First-principles data

The etch step (*Ge)(*GeH)(*Si)SiH + HF(g) → (*Ge)(*GeH)(*Si)SiF + H2(g) (HF replacing H) on Si₀.₅Ge₀.₅(100)-(2×1) with its dimer atoms each bearing one H (starting geometry around one Si atom: bonds of 1.49 Å (Si-H), 2.36 Å (Si-Si), 2.40 and 2.45 Å (Si-Ge), in a cell of 1.22 nm²) was studied in rev-vdW-DF2//r²SCAN+rVV10 (remark: r2SCAN+rVV10 missed its lab check on barriers; one random arrangement of the alloy), where its activation energy from the adsorbed state equals 1.21 eV, its energy of the transition state relative to the isolated reactants equals 1.02 eV, its transition-state energy relative to the adsorbed products equals 2.07 eV and its E_a,overall (largest rise from any state to a later one, incl. desorption) equals 1.21 eV.
Within transition-state theory on optB88-vdW//r²SCAN+rVV10, tetrakis(ethylmethylamido)hafnium adsorbed on a full inhibitor layer of ethanol (bound by EtOH → C2H5O* + ½ H2; 5.7 per nm²), less one molecule per cell, on bare Ru(0001) (1.57 nm² cell, gas at 10 Pa) (remark: not checked against measurements; with estimated vibrations) is found to have a log10(equilibrium coverage) of the molecularly adsorbed species at 250 °C, as a fraction of sites and with reactions neglected of -8.1.
An O atom (bonded to 1 In, 1 Ga and 1 Zn; 3.02 Å from the defect) at an O vacancy holding one H (charge +1; as H on metal; the missing O was bonded to 2 In and 2 Zn; nearest metals In at 2.0 Å, Zn at 2.2 Å, Zn at 2.2 Å, In at 2.6 Å and Zn at 3.2 Å) in amorphous InGaZnO₄ was studied in HSE06 on r²SCAN geometries (remark: such values missed their lab check; a learned potential made the glass), where its ¹⁷O quadrupole coupling constant (C_Q) equals 3.50 MHz.
Within r²SCAN on r²SCAN+rVV10 geometries, a Cl atom (in C2H6ClSi; bonded to Si; accepting 2 H bonds from O) of the adsorbed product of the step O-H* + SiMe3Cl → O-SiMe2Cl* + CH4 on (101) surface of α-cristobalite SiO₂ with a single-silanol density of 4.9 nm⁻² (areal coverage of 0.61 per square nanometer) (remark: the product may have lower forms) is found to have a ground-state partial charge on Cl from Bader analysis of -0.76 e, a Q_Bader of Cl (final state, incl. core-hole charge) of 0.02 e and an increase in the adsorbate's Bader electron population with the core hole (an overestimate of the charge transfer) of 0.10.
Within ωB97X-D3(BJ), gaseous GaCpMe⁺ (singlet, cation of: (cyclopentadienyl)(methyl)gallium) is found to have a min. Ga-C distance (centre to ligand) of 1.922 Å, a center-to-ligand d_max(Ga–C) of 2.167 Å and a C–Ga–Cg angle (Cg = Cp ring centroid) of 180 °.
EtCpH* on Co(0001) (EtCpH: 1-ethylcyclopentadiene) was studied in detailed balance with unit sticking on r²SCAN+rVV10//rev-vdW-DF2 (remark: the same calculation in rev-vdW-DF2 missed its lab check on binding energies), where its lg(k_des/s⁻¹) at T = 200 °C equals -2.0, its lg(k_des/s⁻¹) at T = 300 °C equals 1.6 and its lg(k_des/s⁻¹) at T = 400 °C equals 4.0.
w-Al₀.₆₇Sc₀.₃₃N:La with La at 8.33% of cation sites ((0001) film, +1% biaxial strain, one Al₂₈Sc₁₆La₄N₄₈ SQS) was studied in LDA (remark: the same calculation in r2SCAN+rVV10 missed its lab check), where its basal-plane high-frequency permittivity ε_∞,11, 3 ∥ c equals 5.96 and its ε_∞ parallel to c equals 6.14.
Within ωB97M-V//ωB97X-D3(BJ), the gas-phase dissociation TaCl4(SMe)⁻ → TaCl3(SMe)⁻ + Cl (remark: not checked against measurements) is found to have a dissociation energy at 0 K of 4.54 eV.
Within a collision-limit estimate on r²SCAN-D4//PBE0-D3(BJ), the gas-phase reaction CuCl(PEt3) → CuCl + PEt3 (remark: not checked against measurements) is found to have a maximum possible log10 k∞ at 200 °C, k∞ in s⁻¹ of -10.6, a maximum possible log10 k∞ at 300 °C, k∞ in s⁻¹ of -5.6 and a maximum possible log10 k∞ at 400 °C, k∞ in s⁻¹ of -2.0.
An ordered monolayer of the amine C4H11N (R-NH2 → RNH2*, R = butyl) on bare Mo(110) substrate (molecular coverage 3.58 nm⁻², 1 per periodic cell) was studied in rev-vdW-DF2 (remark: this kind of calculation missed its lab check; such changes were mostly too negative), where its coating-induced work function change equals -2.36 eV.
gaseous GaCl2 (name: gallium dichloride) was studied in ωB97M-V without VV10//ωB97X-D3(BJ) (remark: not checked against measurements), where its orientationally averaged static electronic polarizability equals 9.04 Å³.
the substitution step from [MoO₃(OH)]⁻ to [MoO₂(O₂)(OH)]⁻ in water (H₂O₂ consumed, H₂O released) (ligand, in any protonation state: peroxide) was studied in ωB97M-V/C-PCM//B3LYP-D4 with no outer waters (remark: not checked against measurements, and ωB97M-V/SMD's mean absolute error on binding constants is 8.1 log units), where its log10 equilibrium constant (25 °C) equals 5.3.
Within HSE, Sc on Hf's site in monoclinic HfO2 (space group P21/c) (net spin 2 μB at charge +1 and 1 μB at charge 0) (remark: the same atoms are lower as another defect; the host also self-traps holes; such energies were too low in their lab check) is found to have a vertical optical ionization energy, hole to the valence band, initial charge state +1 of 1.44 eV.
Within r²SCAN, slip by 1/2[110] on (001) in Si (space group Fd-3m) (between atomic planes 1.36 Å apart) is found to have a magnitude of the slip vector of 3.850 Å.
Within scalar-relativistic r²SCAN, an isolated pair of neutral Cu and I atoms (lowest electronic state found, classical scattering by the repulsive part of the potential, Cu striking I at rest, by laboratory energy) (remark: not checked against measurements) is found to have a nuclear stopping cross section per target atom at a projectile energy of 150 eV of 288 eV Å², a nuclear stopping cross section per target atom at a projectile energy of 450 eV of 562 eV Å², a nuclear stopping cross section per target atom at a projectile energy of 1501 eV of 1050 eV Å² and a nuclear stopping cross section per target atom at a projectile energy of 4502 eV of 1670 eV Å².
Within PBE0-D3(BJ)//ωB97X-D3(BJ), the gas-phase dissociation ZnH(hmds) → ZnH + hmds (hmds: bis(trimethylsilyl)amido) (remark: not checked against measurements) is found to have a ΔE_diss(0 K) of 3.87 eV.